First-principles data

With r2SCAN+rVV10, we obtain for a shorted capacitor of polar (Pca21) Hf0.5Zr0.5O2 (001) between W(110) electrodes (8 cation planes thick, ordered alloy, bcc W strained to fit the film, abrupt single-domain model, polarization counted from cubic fluorite, with Y in place of all the outermost cations and 1/2 O removed for each outermost cation at its top interface, polarized toward the top interface) (remark: not checked against measurements) a polarization along the film normal for the mid-film structure at zero electric field, with respect to cubic fluorite of 49.8 μC/cm², an electric displacement D at the film center of 48.8 μC/cm², a perpendicular strain ε_⊥ at the centre of the film, measured from bulk with the same in-plane lattice of 0.2 % and a mean cation–anion relative polar displacement along the plane normal in the bulk of 0.29 angstrom. With r2SCAN+rVV10, we obtain for an MFM capacitor at V = 0 (film: Pca21 Hf0.5Zr0.5O2 (001), both electrodes: ZrB2 (0001) with Zr termination) (single-domain ordered-alloy film of 8 cation layers, abrupt interfaces, AlB2-type ZrB2 coherently strained to the film, cubic fluorite as the polarization reference) (remark: not checked against measurements; the film became distorted at an interface) a polarization along the film normal for the mid-film structure at zero electric field, with respect to cubic fluorite of 48.8 μC/cm², an electric displacement D at the film center of 47.7 μC/cm², a perpendicular strain ε_⊥ at the centre of the film, measured from bulk with the same in-plane lattice of 0.2 % and a mean cation–anion relative polar displacement along the plane normal in the bulk of 0.29 angstrom. Calculations on a shorted capacitor of wurtzite AlN (0001) between MoSi2(110) electrodes (8 cation planes thick, tetragonal MoSi2 strained to fit the film, abrupt single-domain model) with r2SCAN+rVV10 (remark: not checked against measurements; an electrode reconstructed) yield a P_⊥ (E = 0, mid-film structure, vs. layered hexagonal) of 135.0 μC/cm², an electric displacement D at the film center of 134.8 μC/cm² and a perpendicular strain ε_⊥ at the centre of the film, measured from bulk with the same in-plane lattice of 0.0 %. With r2SCAN+rVV10, we obtain for a shorted capacitor of polar (Pca21) Hf0.5Zr0.5O2 (001) on Ti-ended TiN(111) and under W(110) (8 cation planes thick, ordered alloy, rock-salt TiN and bcc W strained to fit the film, abrupt single-domain model, polarization counted from cubic fluorite, polarized toward the top interface) (remark: not checked against measurements) a polarization along the film normal for the mid-film structure at zero electric field, with respect to cubic fluorite of 63.1 μC/cm², an electric displacement D at the film center of 65.0 μC/cm², a perpendicular strain ε_⊥ at the centre of the film, measured from bulk with the same in-plane lattice of -0.4 % and a mean cation–anion relative polar displacement along the plane normal in the bulk of 0.29 angstrom. Calculations on a shorted capacitor of wurtzite AlN (0001) between SrO-ended SrMoO3(001) electrodes (8 cation planes thick, cubic perovskite SrMoO3 strained to fit the film, single domain) with r2SCAN+rVV10 (remark: not checked against measurements; an electrode reconstructed; an interface reacted) yield a P_⊥ (E = 0, mid-film structure, vs. layered hexagonal) of 123.4 μC/cm² and a perpendicular strain ε_⊥ at the centre of the film, measured from bulk with the same in-plane lattice of -1.0 %. Calculations on a short-circuited Al(001)/wurtzite Al0.67Sc0.33N(0001)/Al(001) capacitor (8 cation layers, ordered zigzag chains of the minority cation, mismatch taken up by straining the fcc Al, abrupt interfaces, no domain walls) with r2SCAN+rVV10 (remark: not checked against measurements; an electrode reconstructed) yield a P_⊥ (E = 0, mid-film structure, vs. layered hexagonal) of 109.7 μC/cm², an electric displacement D at the film center of 111.6 μC/cm² and a perpendicular strain ε_⊥ at the centre of the film, measured from bulk with the same in-plane lattice of 0.4 %. Calculations on the Ru/o-Hf0.5Zr0.5O2/Ru stack in short circuit ((111)-oriented Pca2_1 film, (0001)-oriented metal) (6 cation planes thick, ordered alloy, hcp Ru strained to fit the film, abrupt single-domain model, polarization counted from cubic fluorite, with Al in place of all the outermost cations and 1/2 O removed for each outermost cation at its top interface, polarized toward the top interface) with r2SCAN+rVV10 (remark: not checked against measurements) yield a polarization along the film normal for the mid-film structure at zero electric field, with respect to cubic fluorite of 30.9 μC/cm², an electric displacement D at the film center of 30.9 μC/cm², a perpendicular strain ε_⊥ at the centre of the film, measured from bulk with the same in-plane lattice of 0.1 % and a mean cation–anion relative polar displacement along the plane normal in the bulk of 0.17 angstrom. Calculations on a ferroelectric orthorhombic (Pca2_1) ZrO2 (001) film sandwiched between short-circuited SrO-terminated SrVO3(001) electrodes (8 cation planes thick, cubic perovskite SrVO3 strained to fit the film, abrupt single-domain model, polarization counted from cubic fluorite) with r2SCAN+rVV10 (remark: not checked against measurements; the electrode is strained by up to 6.3%) yield a polarization along the film normal for the mid-film structure at zero electric field, with respect to cubic fluorite of 61.6 μC/cm² and a perpendicular strain ε_⊥ at the centre of the film, measured from bulk with the same in-plane lattice of -0.5 %. With r2SCAN+rVV10, we obtain for an MFM capacitor at V = 0 (film: Pca21 Hf0.5Zr0.5O2 (001), both electrodes: TiN (111) with Ti termination) (8 cation planes thick, ordered alloy, at -1% biaxial strain, rock-salt TiN strained to fit the film, abrupt single-domain model, polarization counted from cubic fluorite) (remark: not checked against measurements) a polarization along the film normal for the mid-film structure at zero electric field, with respect to cubic fluorite of 57.1 μC/cm², an electric displacement D at the film center of 56.8 μC/cm², a perpendicular strain ε_⊥ at the centre of the film, measured from bulk with the same in-plane lattice of -0.1 % and a mean cation–anion relative polar displacement along the plane normal in the bulk of 0.30 angstrom. With r2SCAN+rVV10, we obtain for a shorted PbTiO3-based FeCAP (P4mm phase, (001) orientation) with V(001) electrodes (abrupt interfaces, bcc V metal strained to match a single-domain, PbO-terminated film of 17 cation planes) (remark: not checked against measurements; the electrode is strained by up to 7.9%; carriers spilled into the film in r2SCAN+rVV10, so barriers and fields reflect a pinned band edge, not the interface) a zero-field polarization along the film normal for the mid-film geometry of 95.8 μC/cm² and an electric displacement D at the film center of 96.0 μC/cm². Calculations on a shorted capacitor of wurtzite Al0.67Sc0.33N (0001) between Mo(110) electrodes (8 cation planes thick, ordered alloy with zigzag chains of the rarer cation, bcc Mo strained to fit the film, abrupt single-domain model, with 2/3 N added for each outermost cation at its top interface, polarized toward the top interface) with r2SCAN+rVV10 (remark: not checked against measurements) yield a P_⊥ (E = 0, mid-film structure, vs. layered hexagonal) of 109.5 μC/cm², an electric displacement D at the film center of 111.2 μC/cm², a perpendicular strain ε_⊥ at the centre of the film, measured from bulk with the same in-plane lattice of 0.6 % and a mean cation–anion relative polar displacement along the plane normal in the bulk of 0.50 angstrom. Calculations on a short-circuited TaN(110)/Hf0.5Zr0.5O2(001)/TaN(110) capacitor with a ferroelectric Pca2_1 film (ordered alloy, 8 cation layers thick, TaN (NaCl structure) strained to the film's in-plane lattice, single-domain state, abrupt interfaces, polarization zero at cubic fluorite) with r2SCAN+rVV10 (remark: not checked against measurements) yield a polarization along the film normal for the mid-film structure at zero electric field, with respect to cubic fluorite of 46.9 μC/cm², an electric displacement D at the film center of 45.1 μC/cm², a perpendicular strain ε_⊥ at the centre of the film, measured from bulk with the same in-plane lattice of 0.2 % and a mean cation–anion relative polar displacement along the plane normal in the bulk of 0.29 angstrom. With r2SCAN+rVV10, we obtain for a short-circuited TiB2(0001)/GaN(0001)/TiB2(0001) capacitor with a wurtzite film and Ti-terminated electrodes (t_FE = 8 cation layers, TiB2 (AlB2 type) strained to match the FE, single domain, abrupt metal/FE interfaces) (remark: not checked against measurements; the electrode is strained by up to 5.2%; carriers spilled into the film in r2SCAN+rVV10, so barriers and fields reflect a pinned band edge, not the interface) a P_⊥ (E = 0, mid-film structure, vs. layered hexagonal) of 136.3 μC/cm² and an electric displacement D at the film center of 139.5 μC/cm². Calculations on a short-circuited CoAl(110)/ZrO2(001)/CoAl(110) capacitor with a ferroelectric Pca2_1 film (8 cation layers, mismatch taken up by straining the CsCl-type CoAl, abrupt interfaces, no domain walls, P = 0 taken at cubic fluorite) with r2SCAN+rVV10 (remark: not checked against measurements; the electrode is strained by up to 6.5%) yield a polarization along the film normal for the mid-film structure at zero electric field, with respect to cubic fluorite of 65.4 μC/cm² and a perpendicular strain ε_⊥ at the centre of the film, measured from bulk with the same in-plane lattice of -0.5 %. With r2SCAN+rVV10, we obtain for a (001)-oriented SrRuO3/P4mm-PbTiO3/SrRuO3 heterostructure with RuO2-terminated electrodes under short-circuit boundary conditions (17 cation planes thick, ending in PbO, cubic perovskite SrRuO3 strained to fit the film, abrupt single-domain model, with Sr in place of all the outermost cations at its top interface, polarized away from the top interface) (remark: not checked against measurements; a band edge is near the Fermi level in r2SCAN+rVV10, so carriers may spill into the film) a zero-field polarization along the film normal for the mid-film geometry of 53.8 μC/cm². With r2SCAN+rVV10, we obtain for a shorted BaTiO3-based FeCAP (P4mm phase, (001) orientation) with Pt(001) electrodes (17 cation layers, TiO2-terminated, -2% biaxial strain, fcc Pt strained to match the film, abrupt interfaces, single domain) (remark: not checked against measurements; carriers spilled into the film in r2SCAN+rVV10, so barriers and fields reflect a pinned band edge, not the interface) a zero-field polarization along the film normal for the mid-film geometry of 39.4 μC/cm². Calculations on a shorted capacitor of polar (Pca21) Hf0.5Zr0.5O2 (001) between Mo(110) electrodes (8 cation planes thick, ordered alloy, at -1% biaxial strain, bcc Mo strained to fit the film, abrupt single-domain model, polarization counted from cubic fluorite) with r2SCAN+rVV10 (remark: not checked against measurements) yield a polarization along the film normal for the mid-film structure at zero electric field, with respect to cubic fluorite of 58.8 μC/cm², an electric displacement D at the film center of 58.8 μC/cm², a perpendicular strain ε_⊥ at the centre of the film, measured from bulk with the same in-plane lattice of -0.1 % and a mean cation–anion relative polar displacement along the plane normal in the bulk of 0.30 angstrom. With r2SCAN+rVV10, we obtain for a wurtzite Al0.67Sc0.33N(0001) film sandwiched between N-terminated NbN(111) electrodes under short-circuit conditions (t_FE = 8 cation layers, ordered alloy (minority-cation zigzag chains), B1-NbN strained to match the FE, single domain, abrupt electrode/FE interfaces) (remark: not checked against measurements; the electrode is strained by up to 5.0%; an electrode reconstructed) a P_⊥ (E = 0, mid-film structure, vs. layered hexagonal) of 106.8 μC/cm², an electric displacement D at the film center of 106.5 μC/cm² and a perpendicular strain ε_⊥ at the centre of the film, measured from bulk with the same in-plane lattice of 0.1 %. Calculations on a shorted capacitor of tetragonal (P4mm) PbZr0.5Ti0.5O3 (001) between Ag(001) electrodes (17 cation planes thick, ending in (Zr,Ti)O2, ordered alloy, fcc Ag strained to fit the film, abrupt single-domain model) with r2SCAN+rVV10 (remark: not checked against measurements; a band edge is near the Fermi level in r2SCAN+rVV10, so carriers may spill into the film) yield a zero-field polarization along the film normal for the mid-film geometry of 73.0 μC/cm². With r2SCAN+rVV10, we obtain for a shorted capacitor of wurtzite AlN (0001) between Pd(110) electrodes (8 cation planes thick, fcc Pd strained to fit the film, abrupt single-domain model) (remark: not checked against measurements) a P_⊥ (E = 0, mid-film structure, vs. layered hexagonal) of 132.6 μC/cm², an electric displacement D at the film center of 130.6 μC/cm², a perpendicular strain ε_⊥ at the centre of the film, measured from bulk with the same in-plane lattice of -0.2 % and a mean cation–anion relative polar displacement along the plane normal in the bulk of 0.59 angstrom. Calculations on an MFM capacitor at V = 0 (film: Pca21 Hf0.5Zr0.5O2 (001), both electrodes: MoN (0001) with N termination) (single-domain ordered-alloy film of 8 cation layers, abrupt interfaces, NiAs-type MoN coherently strained to the film, cubic fluorite as the polarization reference) with r2SCAN+rVV10 (remark: not checked against measurements; the electrode is strained by up to 8.1%; an electrode reconstructed) yield a polarization along the film normal for the mid-film structure at zero electric field, with respect to cubic fluorite of 59.3 μC/cm², an electric displacement D at the film center of 60.2 μC/cm² and a perpendicular strain ε_⊥ at the centre of the film, measured from bulk with the same in-plane lattice of -0.4 %. Calculations on a short-circuited W(110)/wurtzite Al0.67Sc0.33N(0001)/W(110) capacitor (thickness 8 cation layers, zigzag-chain ordering of the minority cation, bcc-W strained to the film's in-plane lattice, single domain, abrupt interfaces) with r2SCAN+rVV10 (remark: not checked against measurements) yield a P_⊥ (E = 0, mid-film structure, vs. layered hexagonal) of 109.4 μC/cm², an electric displacement D at the film center of 110.9 μC/cm², a perpendicular strain ε_⊥ at the centre of the film, measured from bulk with the same in-plane lattice of 0.4 % and a mean cation–anion relative polar displacement along the plane normal in the bulk of 0.50 angstrom. With r2SCAN+rVV10, we obtain for a ferroelectric orthorhombic (Pca2_1) ZrO2 (001) film sandwiched between short-circuited NiO2-terminated LaNiO3(001) electrodes (8 cation planes thick, cubic perovskite LaNiO3 strained to fit the film, abrupt single-domain model, polarization counted from cubic fluorite) (remark: not checked against measurements; the electrode is strained by up to 5.7%; an electrode reconstructed; carriers spilled into the film in r2SCAN+rVV10, so barriers and fields reflect a pinned band edge, not the interface) a polarization along the film normal for the mid-film structure at zero electric field, with respect to cubic fluorite of 51.3 μC/cm² and an electric displacement D at the film center of 50.2 μC/cm². With r2SCAN+rVV10, we obtain for a shorted capacitor of wurtzite Al0.67Sc0.33N (0001) between Ti-ended TiN(111) electrodes (6 cation planes thick, ordered alloy with zigzag chains of the rarer cation, rock-salt TiN strained to fit the film, abrupt single-domain model) (remark: not checked against measurements; the electrode is strained by up to 5.6%; the film is so thin that its interfaces distort its middle) a P_⊥ (E = 0, mid-film structure, vs. layered hexagonal) of 112.9 μC/cm², an electric displacement D at the film center of 118.5 μC/cm² and a perpendicular strain ε_⊥ at the centre of the film, measured from bulk with the same in-plane lattice of 0.9 %.